{"compound": "Pb2NaKAs2", "space_group": "P3m1, No. 156", "method": "r²SCAN+rVV10 shifted to the HSE06 gap", "refractive index at 589 nm (E ⊥ c)": 4.68, "refractive index n in the crystallographic c direction at λ = 589 nm": 3.52}
{"compound": "MnAgH2Cl8", "space_group": "C2/m, No. 12", "method": "HSE06", "largest magnitude of the magnetisation integrated over one Mn-centred atomic sphere [μB]": 3.14, "largest magnitude of the magnetisation integrated over one Ag-centred atomic sphere [μB]": 0.41, "largest magnitude of the magnetisation integrated over one Cl-centred atomic sphere [μB]": 0.17}
{"compound": "Ni2PtTe6", "space_group": "C2/m", "method": "r²SCAN+rVV10", "Ni 3d projected DOS at the Fermi level (states/eV per Ni atom)": 0.61, "Pt 5d projected DOS at the Fermi level (states/eV per Pt atom)": 0.23, "Te 5s projected DOS at the Fermi level (states/eV per Te atom)": 0.028, "Te 5p projected DOS at the Fermi level (states/eV per Te atom)": 0.40}
{"compound": "Mo2BC", "space_group": "Cmcm, No. 63", "method": "r²SCAN", "ε″ (interband, 0.5 eV)": 49, "ε″ (interband, 0.75 eV)": 37, "ε″ (interband, 1 eV)": 35, "ε″ (interband, 1.25 eV)": 37, "ε″ (interband, 1.5 eV)": 33, "ε″ (interband, 2 eV)": 38}
{"compound": "Ba2SmSbO6", "space_group": "Fm-3m", "method": "r²SCAN", "B/G ratio": 1.82, "longitudinal elastic wave velocity (v_l) [km s⁻¹]": 5.96, "transverse wave speed c_T [km s⁻¹]": 3.36, "mean sound speed [km s⁻¹]": 3.73, "Debye temperature θ_D [K]": 445, "amorphous limit of the lattice thermal conductivity [W/mK]": 1.1}
{"compound": "Y2PtGa8", "space_group": "P4/mmm", "method": "r²SCAN", "DOS(E_F) [per eV per atom]": 0.34}
{"compound": "dhcp Pd", "method": "r²SCAN", "net magnetization [μ_B/atom]": 0.43}
{"compound": "AuPS2", "space_group": "Pm, No. 6", "method": "r²SCAN+rVV10 shifted to the HSE06 gap", "n_∞": 2.70, "high-frequency dielectric constant": 7.31, "real refractive index (589 nm)": 2.89, "Δn (long-wavelength limit)": 0.135, "birefringence Δn at 589 nm": 0.092, "direct optical absorption onset E_onset at 1 μm⁻¹ [eV]": 1.79}
{"compound": "PaSrLi2Cl8", "space_group": "Cmmm, No. 65", "method": "r²SCAN+rVV10", "Pa spin moment magnitude (with SOC) [μB]": 0.85, "net spin moment with SOC [μB per formula unit]": 0.93}
{"compound": "TlCr2Br6", "space_group": "P-31m", "method": "r²SCAN+U+rVV10", "Cr spin moment magnitude (with SOC) [μB]": 3.29, "net spin moment with SOC [μB per formula unit]": 7.00}
{"compound": "SnAlY2C", "space_group": "P4/mmm, No. 123", "method": "r²SCAN", "yttrium 4d occupation number per atom": 2.1, "DOS-weighted average of E − E_F over occupied Y 4d states [eV]": -3.03, "aluminum 3p occupation number per atom": 1.8, "tin 5s occupation number per atom": 1.3, "DOS-weighted average of E − E_F over occupied Sn 5s states [eV]": -7.92, "tin 5p occupation number per atom": 3.0}
{"compound": "CrLi5I8", "space_group": "Cmmm, No. 65", "method": "r²SCAN+U+rVV10", "on-site magnetic moment m_Cr [μB]": 3.22}
{"compound": "Zn6Pt5Mn", "space_group": "Cmmm, No. 65", "method": "r²SCAN", "plasma frequency [eV]": 4.72, "RMS Fermi velocity [×10⁵ m/s]": 6.94, "ρλ [×10⁻¹⁶ Ω m²]": 16.4, "minimum plasma frequency [eV]": 3.58, "plasma frequency along the direction where it is highest [eV]": 5.61, "product of bulk resistivity and mean free path (ρ_0λ) along the optimal axis [×10⁻¹⁶ Ω m²]": 12.2}
{"compound": "Cu2LaGeSi", "space_group": "I4mm, No. 107", "method": "r²SCAN", "calculated band-gap energy [eV]": 0.00}
{"compound": "LaCs3Te2O9", "space_group": "P63/mmc, No. 194", "method": "r²SCAN", "tellurium 5s occupation number per atom": 0.7, "Te 5s-band center vs. VBM (occupied states) [eV]": -9.10, "tellurium 5p occupation number per atom": 1.3, "Te 5p-band center vs. VBM (occupied states) [eV]": -4.77, "oxygen 2p occupation number per atom": 5.0, "O 2p-band center vs. VBM (occupied states) [eV]": -1.88}
{"compound": "PtPdTi6", "space_group": "Pm-3, No. 200", "method": "r²SCAN", "Pd quadrupolar coupling constant C_Q (absolute value) [MHz]": 8.37, "maximum palladium nuclear quadrupole resonance (NQR) frequency [MHz]": 2.44}